Relaxed structures from a DFT study of Ti on Ga's site at the As core of the 30° Shockley partial in GaAs (F-43m)

They can include metastable forms and reference structures, such as a clean host or a free molecule. Learned potentials proposed many of the starting structures, and made any amorphous part.

The defect in the dipole's cell (As288Ga287Ti, charge -1, net moment 2 μB), relaxed in r2SCAN:
576
Lattice="21.4436 -19.6645 0.9696 20.3312 19.6645 -0.8532 0 0 16.0337" pbc="T T T"
As 12.491 9.405 -0.359
Ga 28.723 10.226 -0.287
As 17.194 6.131 -0.181
As 24.151 6.123 -0.152
Ga 19.512 6.939 -0.15
Ga 26.456 6.937 -0.206
As 19.487 9.393 -0.164
As 26.426 9.388 -0.21
Ga 14.825 10.213 -0.232
Ga 21.802 10.205 -0.158
As 14.854 12.675 -0.207
Ga 24.111 13.474 -0.152
As 21.915 2.851 -0.068
Ga 17.267 3.679 -0.116
Ga 24.218 3.671 -0.096
As 21.802 12.658 -0.124
Ga 17.185 13.486 -0.133
As 24.13 15.924 -0.079
Ga 22.026 0.399 0.048
As 17.25 15.943 -0.048
Ga 19.581 16.777 -0.022
Ga 15.208 0.413 0.062
Ga 26.861 -2.856 0.237
As 12.966 -0.467 0.156
Ga 12.991 -2.921 0.291
As 31.642 -3.582 0.393
Ga 10.729 -6.299 0.472
Ga 31.623 -6.064 0.493
As 10.757 -3.892 0.483
As 8.392 -7.006 0.596
Ga 6.092 -2.913 0.712
As 6.119 -0.449 0.832
Ga 33.999 -2.806 0.859
Ga 3.891 0.439 0.952
As 41.222 -0.424 1.095
Ga 38.934 0.411 1.157
As 4.177 2.884 1.173
Ga 6.526 3.682 1.243
As 34.161 -0.364 1.277
As 6.64 6.147 1.357
Ga 34.488 3.748 1.503
As 34.526 6.19 1.534
Ga 8.992 6.954 1.572
Ga 11.325 10.259 1.617
As 11.432 2.817 1.686
As 32.189 2.996 1.674
As 13.683 6.129 1.729
Ga 29.908 6.997 1.671
As 29.891 9.436 1.693
As 9.561 -0.602 1.768
Ga 13.734 3.664 1.794
Ga 27.679 3.679 1.85
As 27.622 6.135 1.79
Ga 16.005 6.941 1.807
As 16 9.401 1.785
As 22.96 9.389 1.842
Ga 18.323 10.212 1.838
Ga 25.27 10.203 1.803
As 25.263 12.653 1.834
As 18.435 2.856 1.916
As 25.383 2.856 1.911
Ga 20.745 3.67 1.923
As 20.679 6.123 1.863
Ga 22.99 6.936 1.853
As 18.339 12.669 1.874
Ga 20.658 13.487 1.892
As 30.042 -0.406 1.954
Ga 25.519 0.404 2.01
As 20.709 15.943 1.975
Ga 23.025 16.775 1.956
As 16.277 -0.415 2.122
As 23.219 -0.42 2.05
Ga 11.757 0.414 2.079
Ga 18.573 0.408 2.074
As 18.725 -16.79 2.205
Ga 21.037 -15.959 2.17
As 21.106 -13.504 2.246
As 21.044 -3.686 2.193
Ga 16.408 -2.866 2.221
Ga 23.356 -2.871 2.193
Ga 16.499 -12.67 2.31
Ga 23.428 -12.687 2.255
As 16.504 -10.221 2.334
As 23.452 -10.229 2.286
Ga 18.813 -9.407 2.289
Ga 25.778 -9.415 2.329
As 18.791 -6.954 2.275
As 25.768 -6.956 2.305
Ga 21.103 -6.139 2.257
As 14.118 -3.708 2.312
As 28.051 -3.675 2.284
Ga 30.373 -2.819 2.32
Ga 14.157 -6.158 2.354
Ga 28.093 -6.131 2.376
Ga 9.554 -2.987 2.408
Ga 32.169 0.656 2.375
As 30.442 -10.237 2.47
Ga 11.876 -9.438 2.467
As 11.862 -6.997 2.497
As 32.793 -6.928 2.533
Ga 7.234 -6.194 2.615
As 7.25 -3.753 2.668
Ga 7.424 0.422 2.725
Ga 35.134 -6.147 2.755
As 35.19 -3.69 2.841
Ga 37.546 -2.889 2.935
As 2.833 -0.426 2.972
Ga 0.55 0.419 3.032
As 37.788 -0.436 3.144
Ga 35.506 0.367 3.242
As 7.713 2.809 3.188
As 35.614 2.856 3.458
As 10.158 6.099 3.583
Ga 33.379 6.99 3.559
As 12.503 9.423 3.648
Ti 10.129 3.534 3.703
Ga 31.083 3.848 3.689
As 31.05 6.262 3.678
Ga 12.463 6.949 3.696
Ga 28.736 10.226 3.718
As 28.841 2.862 3.841
As 17.187 6.123 3.827
Ga 26.463 6.949 3.799
As 19.488 9.392 3.844
As 26.432 9.4 3.797
Ga 14.829 10.229 3.776
As 14.85 12.691 3.805
As 14.926 2.856 3.858
As 21.919 2.853 3.936
Ga 17.245 3.667 3.899
Ga 24.219 3.671 3.909
As 24.159 6.125 3.854
Ga 19.506 6.936 3.859
Ga 21.804 10.209 3.85
As 21.815 12.665 3.883
Ga 17.18 13.492 3.881
Ga 24.129 13.486 3.856
As 24.179 15.943 3.929
Ga 22.06 0.403 4.045
Ga 28.913 0.381 3.979
As 17.235 15.947 3.973
Ga 19.562 16.776 3.993
As 19.766 -0.418 4.068
As 26.627 -0.42 4.058
Ga 15.049 0.413 4.093
As 22.176 -16.784 4.168
Ga 17.576 -15.964 4.228
Ga 24.507 -15.957 4.175
As 17.578 -3.691 4.221
As 24.531 -3.692 4.221
Ga 19.878 -2.869 4.188
As 12.731 -0.438 4.207
As 17.64 -13.506 4.296
As 24.586 -13.5 4.261
Ga 19.951 -12.685 4.26
Ga 26.923 -12.689 4.322
As 19.967 -10.228 4.29
As 26.952 -10.223 4.346
Ga 22.285 -9.413 4.287
As 15.329 -6.966 4.342
As 22.267 -6.957 4.271
Ga 17.632 -6.142 4.281
Ga 24.588 -6.145 4.294
Ga 12.941 -2.877 4.303
Ga 26.848 -2.864 4.253
As 13.05 -10.24 4.437
Ga 15.351 -9.413 4.351
As 29.297 -6.926 4.407
As 31.659 -3.58 4.399
Ga 29.287 -9.4 4.456
Ga 10.67 -6.134 4.488
Ga 31.629 -6.063 4.499
As 10.635 -3.657 4.5
As 8.384 -6.992 4.602
Ga 6.167 -2.903 4.725
As 6.409 -0.447 4.821
Ga 34.04 -2.844 4.853
Ga 4.091 0.415 4.939
Ga 32.255 0.651 4.859
As 41.152 -0.424 5.126
Ga 38.865 0.414 5.2
As 4.23 2.872 5.202
Ga 6.582 3.667 5.21
As 34.378 -0.43 5.273
As 6.652 6.137 5.353
Ga 34.509 3.753 5.483
As 34.534 6.193 5.542
Ga 8.998 6.956 5.528
As 32.227 2.976 5.637
Ga 11.326 10.26 5.622
As 13.674 6.109 5.727
Ga 29.902 7.006 5.709
As 29.889 9.443 5.713
As 11.465 2.733 5.785
Ga 27.67 3.684 5.827
As 27.616 6.14 5.798
Ga 15.997 6.931 5.812
As 15.997 9.394 5.789
As 22.96 9.387 5.85
Ga 18.321 10.207 5.845
Ga 25.269 10.198 5.813
As 25.259 12.647 5.848
As 30.243 -0.349 5.948
As 18.441 2.857 5.921
As 25.375 2.856 5.92
Ga 13.747 3.638 5.861
Ga 20.749 3.67 5.929
As 20.681 6.123 5.869
Ga 22.992 6.935 5.858
As 18.342 12.664 5.878
Ga 20.662 13.486 5.895
Ga 18.592 0.408 6.046
Ga 25.482 0.403 6.048
As 20.717 15.942 5.973
Ga 23.033 16.781 5.95
As 16.302 -0.422 6.066
As 23.193 -0.423 6.077
As 18.712 -16.787 6.218
Ga 21.028 -15.957 6.183
As 21.04 -3.688 6.207
Ga 16.41 -2.872 6.215
Ga 23.351 -2.873 6.205
As 21.102 -13.501 6.257
Ga 16.505 -12.667 6.316
Ga 23.425 -12.681 6.264
As 16.505 -10.219 6.347
As 23.453 -10.223 6.294
Ga 18.814 -9.406 6.3
Ga 25.781 -9.408 6.339
As 18.789 -6.954 6.288
As 25.776 -6.948 6.313
Ga 14.162 -6.162 6.347
Ga 21.1 -6.14 6.269
As 14.12 -3.713 6.288
As 28.074 -3.655 6.289
Ga 30.401 -2.782 6.319
Ga 11.687 0.377 6.331
Ga 11.876 -9.442 6.44
As 11.864 -7.002 6.436
Ga 28.104 -6.117 6.384
As 30.443 -10.235 6.497
As 32.789 -6.927 6.546
Ga 7.231 -6.212 6.633
Ga 9.528 -2.997 6.629
As 7.231 -3.775 6.715
Ga 35.129 -6.145 6.776
As 35.175 -3.686 6.878
As 2.866 -0.417 6.912
Ga 7.369 0.444 6.937
Ga 37.525 -2.877 6.957
Ga 0.579 0.421 6.99
As 37.705 -0.417 7.2
As 9.537 -0.609 7.262
Ga 35.41 0.444 7.333
As 7.775 2.864 7.252
As 35.597 2.902 7.479
Ga 10.192 3.588 7.642
As 10.156 6.078 7.59
Ga 33.371 6.995 7.565
Ga 31.084 3.729 7.673
As 31.069 6.181 7.676
Ga 12.486 6.926 7.7
As 12.493 9.405 7.653
Ga 28.723 10.224 7.73
As 28.813 2.886 7.838
As 17.197 6.132 7.833
Ga 26.456 6.937 7.811
As 26.426 9.388 7.807
Ga 14.826 10.213 7.781
As 14.854 12.675 7.81
Ga 28.999 0.442 7.912
As 14.984 2.848 7.882
As 21.915 2.851 7.947
Ga 17.281 3.681 7.916
Ga 24.218 3.671 7.92
As 24.151 6.123 7.865
Ga 19.514 6.941 7.866
As 19.489 9.395 7.853
Ga 21.804 10.208 7.859
As 21.807 12.663 7.893
Ga 17.185 13.487 7.883
Ga 24.117 13.48 7.865
As 24.141 15.933 7.939
As 26.699 -0.408 8.034
As 17.25 15.943 7.969
Ga 19.581 16.777 7.995
As 19.726 -0.417 8.086
Ga 15.23 0.409 8.087
Ga 22.026 0.399 8.064
As 22.184 -16.783 8.17
Ga 17.576 -15.959 8.244
Ga 24.513 -15.956 8.178
As 17.562 -3.687 8.232
As 24.541 -3.684 8.226
Ga 19.866 -2.867 8.197
As 12.998 -0.49 8.204
As 17.639 -13.502 8.307
As 24.589 -13.5 8.262
Ga 19.95 -12.683 8.271
Ga 26.931 -12.7 8.318
As 19.97 -10.227 8.299
Ga 22.287 -9.411 8.296
As 22.273 -6.955 8.278
Ga 17.62 -6.14 8.291
Ga 24.594 -6.139 8.301
Ga 13 -2.939 8.322
Ga 26.86 -2.856 8.254
As 13.028 -10.22 8.445
As 26.952 -10.231 8.354
Ga 15.338 -9.412 8.359
As 15.314 -6.962 8.353
As 29.291 -6.926 8.421
As 31.642 -3.582 8.412
Ga 29.281 -9.399 8.47
Ga 10.731 -6.304 8.488
Ga 31.622 -6.065 8.511
As 10.76 -3.898 8.497
As 8.393 -7.009 8.613
Ga 6.106 -2.895 8.733
Ga 33.998 -2.806 8.876
As 6.149 -0.422 8.865
Ga 3.909 0.444 8.976
As 41.221 -0.424 9.113
Ga 38.932 0.411 9.175
As 4.225 2.886 9.21
As 34.159 -0.364 9.293
Ga 6.596 3.684 9.253
As 6.64 6.143 9.375
Ga 34.485 3.748 9.519
As 34.525 6.19 9.551
Ga 8.99 6.922 9.559
Ga 11.327 10.251 9.631
As 11.436 2.803 9.729
As 32.187 2.996 9.69
As 13.688 6.127 9.737
Ga 29.908 6.996 9.688
As 29.892 9.434 9.71
As 9.585 -0.624 9.787
Ga 13.751 3.669 9.828
As 27.622 6.135 9.806
Ga 16.015 6.941 9.822
As 15.999 9.4 9.8
Ga 25.271 10.203 9.82
As 18.449 2.855 9.941
As 25.383 2.857 9.927
Ga 20.755 3.671 9.944
Ga 27.679 3.679 9.866
As 20.681 6.124 9.879
Ga 22.992 6.937 9.87
As 22.962 9.39 9.859
Ga 18.323 10.211 9.854
As 18.339 12.668 9.89
As 25.264 12.653 9.851
Ga 20.659 13.487 9.908
As 30.04 -0.406 9.971
Ga 25.519 0.404 10.026
As 20.71 15.943 9.991
Ga 23.027 16.776 9.972
As 16.291 -0.42 10.146
As 23.22 -0.42 10.067
Ga 11.771 0.39 10.112
Ga 18.585 0.406 10.096
As 18.725 -16.789 10.223
Ga 21.036 -15.958 10.189
As 21.045 -3.686 10.209
Ga 16.415 -2.872 10.241
Ga 23.356 -2.87 10.209
As 21.106 -13.503 10.264
Ga 16.498 -12.67 10.326
Ga 23.429 -12.686 10.271
As 23.45 -10.228 10.303
Ga 18.812 -9.407 10.305
Ga 25.776 -9.416 10.345
As 18.791 -6.955 10.291
As 25.767 -6.957 10.322
Ga 21.102 -6.139 10.273
As 14.126 -3.719 10.339
As 28.05 -3.673 10.303
Ga 30.372 -2.819 10.338
As 16.503 -10.222 10.35
Ga 14.162 -6.167 10.376
Ga 28.091 -6.129 10.396
Ga 9.56 -3.009 10.428
Ga 32.168 0.656 10.392
As 30.448 -10.26 10.497
Ga 11.877 -9.441 10.484
As 11.864 -7 10.514
As 32.791 -6.935 10.551
Ga 7.235 -6.199 10.631
As 7.253 -3.756 10.685
Ga 35.133 -6.151 10.772
Ga 7.494 0.418 10.759
As 35.188 -3.693 10.858
Ga 37.543 -2.891 10.952
As 2.834 -0.424 10.985
Ga 0.549 0.42 11.047
As 37.785 -0.437 11.159
Ga 35.503 0.366 11.258
As 7.797 2.832 11.262
As 35.61 2.856 11.474
Ga 10.177 3.582 11.641
As 10.161 6.07 11.609
Ga 33.378 6.989 11.576
Ga 31.082 3.848 11.706
As 31.049 6.262 11.696
Ga 12.491 6.924 11.717
As 12.492 9.402 11.665
Ga 28.737 10.224 11.734
As 17.19 6.124 11.845
Ga 26.465 6.949 11.816
As 26.433 9.399 11.814
Ga 14.823 10.216 11.793
As 14.844 12.681 11.821
As 14.933 2.852 11.876
As 28.84 2.863 11.858
Ga 17.257 3.669 11.919
Ga 24.225 3.672 11.928
As 24.16 6.126 11.871
Ga 19.51 6.937 11.876
As 19.489 9.392 11.861
Ga 21.805 10.209 11.867
As 21.816 12.666 11.9
Ga 17.176 13.486 11.897
Ga 24.13 13.488 11.872
As 24.182 15.946 11.944
Ga 28.912 0.382 11.996
As 21.926 2.853 11.955
As 17.231 15.942 11.988
Ga 19.559 16.773 12.008
As 19.773 -0.42 12.089
As 26.626 -0.418 12.075
Ga 15.06 0.407 12.114
Ga 22.065 0.402 12.064
As 22.183 -16.783 12.183
Ga 17.57 -15.964 12.243
Ga 24.516 -15.955 12.19
As 17.583 -3.694 12.241
As 24.531 -3.691 12.237
Ga 19.883 -2.871 12.206
As 12.737 -0.439 12.233
As 17.638 -13.506 12.312
As 24.586 -13.498 12.278
Ga 19.949 -12.684 12.276
Ga 26.923 -12.689 12.341
As 19.965 -10.227 12.306
Ga 22.282 -9.411 12.303
As 22.266 -6.956 12.287
Ga 17.634 -6.145 12.299
Ga 24.586 -6.144 12.31
Ga 12.944 -2.886 12.325
Ga 26.847 -2.861 12.27
As 26.951 -10.225 12.363
Ga 15.352 -9.417 12.369
As 15.333 -6.972 12.362
As 29.297 -6.932 12.424
As 31.658 -3.583 12.416
As 13.05 -10.241 12.455
Ga 29.287 -9.409 12.474
Ga 10.673 -6.14 12.506
Ga 31.628 -6.067 12.516
As 10.639 -3.663 12.522
As 8.386 -6.994 12.619
Ga 6.171 -2.899 12.737
As 6.414 -0.436 12.829
Ga 34.038 -2.845 12.869
Ga 4.088 0.418 12.949
Ga 32.254 0.65 12.876
As 41.147 -0.426 13.137
Ga 38.861 0.414 13.214
As 4.245 2.874 13.21
As 34.377 -0.431 13.29
Ga 6.601 3.673 13.27
As 6.647 6.138 13.377
Ga 34.508 3.753 13.5
As 34.534 6.193 13.56
Ga 8.991 6.926 13.58
Ga 11.326 10.253 13.643
As 11.382 2.787 13.737
As 32.226 2.975 13.654
Ga 29.903 7.007 13.726
As 29.89 9.443 13.731
Ga 13.722 3.646 13.844
Ga 27.671 3.685 13.846
As 13.674 6.111 13.756
As 27.617 6.14 13.815
Ga 16.005 6.931 13.833
As 15.994 9.392 13.808
Ga 25.269 10.198 13.829
As 18.448 2.855 13.937
As 25.377 2.857 13.939
Ga 20.754 3.67 13.946
As 20.682 6.122 13.886
Ga 22.993 6.935 13.875
As 22.96 9.387 13.867
Ga 18.321 10.205 13.862
As 25.258 12.646 13.865
As 18.34 12.662 13.894
Ga 20.66 13.484 13.912
As 30.242 -0.349 13.964
As 20.714 15.94 13.988
Ga 23.029 16.779 13.964
As 16.304 -0.424 14.088
As 23.195 -0.423 14.096
Ga 18.594 0.406 14.064
Ga 25.483 0.404 14.066
As 18.707 -16.788 14.231
Ga 21.021 -15.955 14.192
As 21.042 -3.689 14.226
Ga 16.413 -2.875 14.232
Ga 23.352 -2.873 14.223
As 21.1 -13.5 14.271
Ga 16.504 -12.669 14.333
Ga 23.422 -12.676 14.28
As 23.45 -10.22 14.309
Ga 18.814 -9.406 14.318
As 18.79 -6.955 14.307
As 25.775 -6.946 14.328
Ga 21.101 -6.141 14.287
As 14.123 -3.716 14.307
As 28.073 -3.654 14.304
Ga 30.4 -2.782 14.335
Ga 11.627 0.388 14.305
As 16.506 -10.221 14.365
Ga 25.778 -9.406 14.355
Ga 14.164 -6.165 14.365
Ga 28.103 -6.116 14.397
As 30.448 -10.258 14.505
Ga 11.877 -9.443 14.459
As 11.866 -7.003 14.456
As 32.788 -6.933 14.562
Ga 7.23 -6.214 14.648
Ga 9.525 -3.003 14.647
As 7.228 -3.777 14.728
Ga 35.128 -6.149 14.793
As 35.174 -3.689 14.894
As 2.858 -0.419 14.919
Ga 37.524 -2.879 14.973
Ga 0.572 0.42 15
Ga 7.348 0.442 14.959
As 37.704 -0.419 15.216
As 9.513 -0.612 15.277
Ga 35.41 0.444 15.349
As 7.752 2.858 15.298
As 35.597 2.902 15.495
As 10.148 6.083 15.627
Ga 33.371 6.995 15.583
Ga 10.164 3.595 15.671
Ga 31.085 3.729 15.691
As 31.069 6.182 15.694
Ga 12.482 6.927 15.732
Ga 29 0.442 15.929
As 14.962 2.852 15.875
As 28.814 2.886 15.857
As 19.726 -0.417 16.104
As 26.7 -0.408 16.051
As 22.173 -16.784 16.174
Ga 24.496 -15.953 16.177
As 24.542 -3.684 16.244
Ga 19.866 -2.868 16.215
Ga 17.576 -15.96 16.26
As 17.639 -13.503 16.324
As 24.586 -13.498 16.275
Ga 19.95 -12.684 16.287
Ga 26.926 -12.695 16.348
As 19.97 -10.227 16.316
Ga 22.287 -9.41 16.314
As 22.274 -6.955 16.296
Ga 17.62 -6.14 16.309
Ga 24.594 -6.139 16.318
As 17.562 -3.687 16.25
As 26.95 -10.227 16.367
Ga 15.339 -9.413 16.377
As 15.314 -6.962 16.371
As 29.291 -6.926 16.429
As 13.029 -10.22 16.464
Ga 29.282 -9.398 16.477
